r2SCAN meta-GGA gives AgBa4 (Fdd2) a spin polarization P of the electric current of -24 %.